- Ga2CuIr2FeTi2 [#82]: BLYP near-Fermi-level density of states (DOS, window half-width ≈ 0.4 eV) 0.409 states/eV per atom
- Ni3Co4Fe [#25]: SevenNet-0 (machine-learned potential) bulk modulus K 148 GPa